compound  space group  case  method  remark  result
rutile titanium(IV) oxide  -  W_Ti, charge 0, spin 1, about Cs symmetry, nucleus: O with 3 Ti at 1.88 to 2.03 Å, 2.03 Å from the atom with the most spin  HSE06 hybrid DFT  -  ¹⁷O A-tensor eigenvalue of smallest magnitude 0.15 MHz; intermediate-magnitude principal value of the ¹⁷O hyperfine tensor 4.14 MHz; ¹⁷O A-tensor eigenvalue of largest magnitude 4.67 MHz; core contribution to the ¹⁷O Fermi contact term -0.52 MHz
AbA–BcB stacking of bilayer WSSe with its S-W-Se sheets in S-to-S contact  -  out-of-plane pressure of 8 GPa, stacking labeled bottom to top, anions in uppercase  rev-vdW-DF2 with spin-orbit coupling  not checked against measurements  valence band splitting at the K point (top two bands) 182 meV; ΔV (electrostatic potential averaged over atomic sites, top layer − bottom layer) -160.7 mV
F/ZrN(100) with 19.1 F atoms nm⁻² adsorbed on the originally clean surface  -  reaction 1/2 F2(g) → F(surface), 0.84 nm² supercell  RPBE//r²SCAN+rVV10  not checked against measurements; a rebuilt layer, which a real surface needn't reach; the slab may be too thin  mean reaction energy between zero coverage and this coverage -3.91 eV; average reaction energy from 14.3 per nm² to this coverage -3.26 eV
amorphous Ga-Zn mixed oxide with a molar Ga-to-Zn ratio of 1:5  -  O atom (bonded to 4 Zn; 2.71 Å from the defect) at an O vacancy with one H 2.8 Å away (charge -1; as H on metal; the missing O was bonded to 1 Ga and 2 Zn; the metals nearest to the vacant site are Zn at 1.5 Å, Ga at 1.6 Å, Zn at 1.9 Å, Zn at 3.2 Å and Zn at 3.5 Å)  r2SCAN meta-GGA  such values missed their lab check; a learned potential made the glass; metals trap two of the electrons, and in HSE06 such forms are almost never as stable as charge +1  ¹⁷O quadrupole coupling C_Q (eQV_zz/h) 3.22 MHz; EFG asymmetry parameter η 0.40
F-terminated Si(100)-(2×1) (one F per dimer atom)  -  C atom (bonded to H, 2 C and Hf; one of 5 alike) of intact adsorbed HfCp(NMe2)3, adsorption density 0.85 nm⁻²  r²SCAN ΔSCF on r²SCAN+rVV10 geometries  its lab check passed, but had no case like this; partly dissociated, with a bond stretched by over 18%; at best metastable, as a reacted form is lower  BE(C 1s) relative to E_vac of the surface prior to adsorption (single-line experimental calibration) 290.57 eV
α-aluminum(III) oxide  R-3c  Na_Al, charge -1, spin 1/2, about C1 symmetry, nucleus: O with 4 Al at 1.87 to 2.00 Å, 2.78 Å from the atom with the most spin  r²SCAN on HSE06 geometries  in a test radical the isotropic part was over 25% off the all-electron value  ¹⁷O isotropic hyperfine coupling constant -3.64 MHz; anisotropic part b of the ¹⁷O hyperfine interaction (A∥ = a_iso + 2b) -4.29 MHz
hydroxyl-terminated bixbyite In2O3(111) with 3.4 bridging OH groups per square nanometer  -  N atom (in C8H25HfN4; bonded to H, 2 C and Hf; donating an H bond to O) of reacted Hf(NMe2)4 (turned into C8H25HfN4 (with H from the slab, on In and O)), adsorption density 0.56 nm⁻²  r²SCAN+rVV10  other products may be lower  length of the N–H bond 1.05 Å; length of the N–C bond 1.47 Å; length of the N–Hf bond 2.35 Å; d(H···O) of the donated H-bond 1.60 Å; perpendicular height above the outermost heavy atom of the adsorbate-free substrate 1.9 Å
P at the Σ27 (115)[1-10] symmetric tilt grain boundary in fcc Cu  -  one solute atom per 1.00 nm²  r2SCAN meta-GGA  not checked against measurements  surface segregation energy from a substitutional site in bulk Cu, solute left at its as-cleaved site (negative if bound) -0.97 eV
amorphous HfO2 with 6.7 OH/nm²  -  band of the O-H stretch of hydrogen-bonded OH bonded to two Hf (the lower in wavenumber of 2 such; one mode per cell) at the reacting site after the step O-HfCl3* + H2O → O-HfCl2(OH)* + HCl (earlier: HfCl4 binds at O-H and loses Cl as HCl), 1.2 nm² surface cell  r²SCAN+rVV10  such values missed their lab check in r2SCAN+rVV10; one small patch, and a learned potential made the glass; the product may have lower forms  harmonic wavenumber 2587 cm-1; vibrational wavenumber in the harmonic approximation with hydrogen exchanged for deuterium 1890 cm-1
amorphous Ga2O3  -  O vacancy (charge +1)  HSE06 on r²SCAN geometries  not checked against measurements; a learned potential made the glass; such forms are almost never the stable ones; some sites may ionize in a larger cell; some sites aren't minima in HSE06  standard deviation of the full EPR spectrum due to In, Ga and H hyperfine coupling, averaged over 36 sites 110.8 mT; SD of the complete ESR hyperfine pattern from In, Ga and H (minimum of 36 sites) 50.9 mT; σ of the entire EPR pattern (In, Ga and H hfs), max of 36 sites 216.7 mT; 1σ variation in the total rms hyperfine broadening of the ESR spectrum by In, Ga and H nuclei over 36 sites 40.2 mT
bare germanium (001) wafer surface, 2×1 reconstructed  -  reaction Al(CH3)3(g) → Al(CH3)2* + CH3* (dissociative adsorption; the two halves go to the two atoms of one dimer) at whichever two nearby dimer atoms give the lowest path (bare Ge and bare Ge), 2.56 nm² supercell  HSE06-D3(BJ)//r²SCAN+rVV10  not checked against measurements  overall reaction energy, from the separated reactants to the product -2.06 eV
α-cristobalite SiO2(101) with 4.9 Q³ silanols/nm²  -  O atom (in C4H12NOSi; bonded to H and Si; accepting an H bond from O, donating an H bond to O) of the adsorbed product of the step O-SiH2(NHtBu)* + OH → O-SiH(NHtBu)(OH)* + H (earlier: SiH2(NHtBu)2 binds at O-H and loses NHtBu as tBuNH2), adsorption density 0.61 nm⁻²  HSE06 ΔSCF on r²SCAN+rVV10 geometries  not checked against measurements; the product may have lower forms  ΔBE(O 1s) vs. gas-phase H2O (reference O bonded to 2 H) -1.89 eV
CrF3(01-12) slab at its fivefold-coordinated site  -  reaction Cr* + 3 F* + 2 HNMe2(g) → Cr vacancy + CrF(NMe2)2(g) + 2 HF(g) at a top Cr atom (originally bonded to 5 F), 1.27 nm² supercell  rev-vdW-DF2//r²SCAN+rVV10  r2SCAN+rVV10 missed its lab check on which materials etch; includes a rearrangement of the surface; its electronic state is in doubt  ΔE_rxn per atom removed (overall reaction) 5.55 eV
N vacancy plus F close to the interface between Al2O3 and the (0001) face of GaN  -  1.5 Å deep in GaN, interface 1, Ga-face (0001) GaN/Al2O3  HSE06 hybrid DFT  one site in one model; the defect moves or rebonds away from this site; includes a wider rearrangement of the stack; a lower state of another sort isn't counted; not checked against measurements  F BE w.r.t. isolated atom (Fermi level at GaN VB maximum, positive = bound) 2.46 eV
H replacing O in the TiN(001) / a-Ta2O5 / TiN(001) stack with 5.2 O atoms per nm² in excess  -  2.3 Å from the terminating plane of the electrode at interface 1, local bonding 1 Ta + 1 Ti, density per area 8.6×10¹³ cm⁻²  HSE06 hybrid DFT  one site in one model; the defect moves or rebonds away from this site  defect-to-electrode electron transfer (Bader charge analysis) 1.20; hydrogen Bader charge 0.59 e
wurtzite aluminium nitride  P63mc  B_Al–Y_Al, charge +1, spin 1/2, about Cs symmetry, nucleus: N with 1 B at 1.46 Å, 2 Al at 1.91 to 1.92 Å and 1 Y at 2.22 Å, 3.31 Å from the atom with the most spin  r²SCAN on HSE06 geometries  -  e²Qq/h (¹⁴N) 1.10 MHz; spin-up minus spin-down electron count in the atom's Voronoi cell 0.022 electrons
SiO2 on the polar planes of SiC (4H polytype)  -  C atom (bonded to 1 F at 1.42 Å and 3 Si at 1.87 to 1.89 Å; bonded to the added F; 0.9 Å into the 4H-SiC from the interface at the C face (000-1) of 4H-SiC) at a C dangling bond (backed by three Si) with added F (charge 0; 0.2 Å into the 4H-SiC from the interface at the C face (000-1) of 4H-SiC) in a stack  HSE06 ΔSCF  atoms' shifts narrowly missed their lab check; one small model of the interface  C 1s binding energy minus its average over interior sites of the 4H-SiC without the defect 2.11 eV
cubic yttrium sesquioxide  Ia-3  Al_Y, Y site with O coordination number 6 and average bond distance 2.28 Å, supercell moment 2 μB for charge +2, 1 μB for charge +1  r2SCAN meta-GGA  one charge would lose its carrier to a band; such energies were too low in their lab check  Eem^vert (e⁻ capture, initial q = +2) 3.98 eV
unmodified platinum (111)  -  ordered monolayer of the sulfonic acid C8H18O3S (R-SO3H → RSO3* + ½ H2, R = octyl)  rev-vdW-DF2  this kind of calculation missed its lab check; at one density or more, includes a rearrangement of the surface  surface coverage that minimizes the energy per molecule (out of 3.75, 4.28 and 5) 4.28 molecules/nm²
cubic gallium monoarsenide  -  As_Ga–Sn_Ga, charge 0, spin 1/2, about Cs symmetry, nucleus: As with 2 Ga at 2.45 Å and 1 Sn at 2.57 Å, 3.24 Å from the atom with the most spin  DD-PBE0 on HSE06 geometries  -  quadrupole coupling constant e²qQ/h of ⁷⁵As 92.6 MHz; spin-up minus spin-down electron count in the atom's Voronoi cell 0.027 electrons
rhombohedral IGZO (ZnInGaO4)  R3m  Sb_Ga, ordered model, q = +2, n_def = 1×10²⁰ cm⁻³, without phonon-carrier scattering  r²SCAN + T-matrix and Boltzmann transport  this method missed its lab check on dopants that give free carriers; the real, disordered material conducts heat much less well  average mass-only phonon-defect scattering rate at 1.5 THz 0.36 ns⁻¹
ZrSiO4 (amorphous)  -  reaction Zr-O + NH3 → Zr-NH2 + H-O of one molecule with one Zr-O bond, for a single typical 2.19 Å bond, target Zr 7-fold coordinated by O, leaving O attached to 1 Si and 2 Zr at 102° and 105° to the bond  r²SCAN+rVV10  a learned potential made the glass; other bonds change too; leaves out any barrier to the bond's final parting; includes a lasting rearrangement of the glass  zero-point energy correction to the transition-state energy relative to the free gas and the empty glass 0.02 eV
scission of surface-bound SiH2OCH(CH3)2 into surface-bound CH3CH(CH3)O and SiH2 on the Si/Ti termination of Ti5Si3(0001)  -  -  r²SCAN+rVV10//rev-vdW-DF2  not checked against measurements; run without spin, with rev-vdW-DF2's change with spin added; the program warned about an electronic state  surface reaction energy ΔE, each adsorbate in its own cell -0.92 eV
hexagonal hafnium diboride (HfB2)  P6/mmm  interstitial titanium (Ti_i) diffusion  RPBE on r²SCAN geometries  not checked against measurements; may not be converged with the cell's size  highest saddle-point energy along the Ti diffusion path relative to bulk Ti 12.88 eV
the reaction CH3CH2OH* → CH3CH2O* + H* on Mo(110) precovered with 5.3 I per nm²  -  1.12 nm² cell  harmonic transition-state theory on RPBE//rev-vdW-DF2  the layer rearranges into a higher form than its reference, and a lower one may exist; the reactant is unbound in this method, so this means little  log10 of the forward rate coefficient in s⁻¹ at 200 °C 8.3; log10 of the forward rate coefficient in s⁻¹ at 300 °C 9.1; log10 of the forward rate coefficient in s⁻¹ at 400 °C 9.7
orthorhombic magnesium zinc oxide MgZnO2  Pmc21  F_i, alloy with ordered site occupancies  DD-RSH-CAM  -  closest fluorine–magnesium distance, charge state -1 1.94 Å
1L-PtSe2 on polar 1L-In2Te3 (α-In2Se3 type)  -  cells: 2×2 on √3×√3, twist: 30°, polar layer: strained to match, dipole toward PtSe2, fourfold side at the interface  optB86b-vdW  not checked against measurements  conduction band offset of PtSe2 relative to the polar layer -0.356 eV; vacuum-aligned CBM of PtSe2 (vacuum reference below the polar layer) -5.158 eV
a-In–Ga–Zn–O with cation ratio In:Ga:Zn = 3:2:1  -  Zn atom (bonded to 5 O at 2.00 to 2.28 Å), undefected host, quenched structure no. 5  r²SCAN with semicore states  such values missed their lab check; a learned potential made the glass  zinc-67 quadrupolar coupling C_Q 23.6 MHz
slab of Si0.5Ge0.5(100)-(2×1) with each dimer atom capped by a single H and HF subsequently added at an areal density of 2.4 nm⁻²  -  recoil ejection of SiH2 from the surface, 5.216 eV of recoil energy imparted along the outward normal to the entire SiH2 moiety, attached via 2 Si–Ge bonds with its Si lying 2.95 Å beneath the topmost atom, 1.22 nm² simulation cell, 0 K, single run  r²SCAN molecular dynamics  -  SiH2 kinetic energy perpendicular to the surface at 145.3 fs 0.40 eV; SiH2 kinetic energy perpendicular to the surface at 178.3 fs 0.33 eV; SiH2 kinetic energy perpendicular to the surface at 214.3 fs 0.27 eV; SiH2 kinetic energy perpendicular to the surface at 253.3 fs 0.24 eV; SiH2 kinetic energy perpendicular to the surface at 296.8 fs 0.19 eV
unmodified nickel (111)  -  ordered monolayer of the alkyne C10H18 (R-C≡CH → RCC* + ½ H2, R = octyl), packing density 3.85 molecules/nm², 1 per supercell  rev-vdW-DF2  this kind of calculation missed its lab check  monolayer thickness (top atom of the uncoated surface to top atom of the molecules, excluding H) 8.3 Å
bixbyite dysprosium sesquioxide  -  Fe_i, atoms exchanged with reservoirs of the pure elements  HSE06 hybrid DFT  a lower state may be missing; a hybrid suits this metal reservoir poorly; the guest's 4f shell is frozen; not checked against measurements  defect formation energy with EF halfway between the VBM and CBM 1.83 eV; favored charge state for the Fermi level at the gap center 2 e; defect formation energy ΔHD,q (q = +3, EF = EV) -5.35 eV; defect formation energy ΔHD,q (q = +2, EF = EV) -3.63 eV; defect formation energy ΔHD,q (q = +1, EF = EV) -0.59 eV; defect formation energy ΔHD,q (q = 0, EF = EV) 4.29 eV
interfacial N dangling bond backed by two Si and one Ga, with F added, in Si3N4 on the polar faces of Al0.25Ga0.75N  -  1.1 Å inside a-Si3N4, from interface 1, the metal face (0001) of Al0.25Ga0.75N against Si3N4  HSE06 hybrid DFT  one site in one model; this method missed its lab check  a_iso (14N, atom with the most spin, q = +1) 29.0 MHz